Calculated properties

β-Si$_3$N$_4$(0001) termination carrying 6.0 NH$_2$ + 6.0 NH per nm², surface N atom (bonded to 2 Si, and to In of the adsorbate; 1.5 Å below the adsorbate-free surface's top heavy atom) beside the adsorbed product of the step N-InMe2* + NH3 → N-InMe(NH2)* + CH4 (earlier: InMe3 binds at N-H and loses Me as CH4), coverage 0.67 per nm² by r2SCAN+rVV10 (remark: the product may have lower forms) -> r(N-Si) 1.69 angstrom, nitrogen–indium bond distance to the adsorbate 2.12 angstrom